Calculated properties

With HSE06 hybrid DFT, we obtain for Os at the Hf position (OsHf) in monoclinic hafnium oxide (charge -1, spin 1/2, about C1 symmetry, nucleus: O with 3 Hf at 2.13 to 2.24 Å and 1 Os at 2.21 Å, 2.21 Å from the atom with the most spin) a smallest-magnitude principal value of the ¹⁷O hyperfine tensor of -2.44 MHz, an oxygen-17 hyperfine interaction tensor eigenvalue with the middle absolute value of -3.32 MHz, a ¹⁷O principal hyperfine coupling constant (largest in magnitude) of -9.39 MHz and an A_iso^core(¹⁷O) of 0.55 MHz.
With HSE06 hybrid DFT, we obtain for a C–La defect pair (CO–LaAl) in α-alumina (charge +1, spin 1/2, about C1 symmetry, nucleus: O with 1 C at 1.45 Å and 2 Al at 1.86 to 1.98 Å, 1.45 Å from the atom with the most spin) (remark: this charge is never the stable one) a smallest-magnitude principal value of the ¹⁷O hyperfine tensor of 3.22 MHz, an oxygen-17 hyperfine interaction tensor eigenvalue with the middle absolute value of 5.10 MHz, a ¹⁷O principal hyperfine coupling constant (largest in magnitude) of -31.6 MHz and an A_iso^core(¹⁷O) of 8.26 MHz.
Calculations on a C–Hf defect pair (CO–HfZr) in baddeleyite (zirconia) (charge -1, spin 1/2, on the O site with 4 Zr at a mean 2.21 Å, about C1 symmetry, nucleus: O with 4 Zr at 2.13 to 2.32 Å, 2.7 Å from the atom with the most spin) with HSE06 hybrid DFT (remark: this charge is never the stable one) yield a smallest-magnitude principal value of the ¹⁷O hyperfine tensor of -11.6 MHz, an oxygen-17 hyperfine interaction tensor eigenvalue with the middle absolute value of -11.8 MHz, a ¹⁷O principal hyperfine coupling constant (largest in magnitude) of -27.4 MHz and an A_iso^core(¹⁷O) of 3.96 MHz.
With HSE06 hybrid DFT, we obtain for Hf on Ge's site next to Si on Ge's site in α-quartz GeO2 in P3121 (charge +1, spin 1/2, about C1 symmetry, nucleus: O with 1 Si at 1.69 Å and 1 Hf at 2.10 Å, with the most spin) (remark: HSE06, which gave the structure, may spread the hole too far) a smallest-magnitude principal value of the ¹⁷O hyperfine tensor of 69.7 MHz, an oxygen-17 hyperfine interaction tensor eigenvalue with the middle absolute value of 70.9 MHz, a ¹⁷O principal hyperfine coupling constant (largest in magnitude) of -275 MHz and an A_iso^core(¹⁷O) of 96.9 MHz.
With HSE06 hybrid DFT, we obtain for Au at the Hf position (AuHf) in ordered Hf₀.₅Zr₀.₅O₂ in Pc (polar orthorhombic phase, Hf and Zr in alternate (001) planes, charge 0, spin 1/2, about C1 symmetry, nucleus: O with 2 Zr at 2.07 to 2.16 Å and 1 Hf at 2.12 Å, 4.45 Å from the atom with the most spin) a smallest-magnitude principal value of the ¹⁷O hyperfine tensor of -9.92 MHz, an oxygen-17 hyperfine interaction tensor eigenvalue with the middle absolute value of -9.96 MHz, a ¹⁷O principal hyperfine coupling constant (largest in magnitude) of -31.8 MHz and an A_iso^core(¹⁷O) of 5.89 MHz.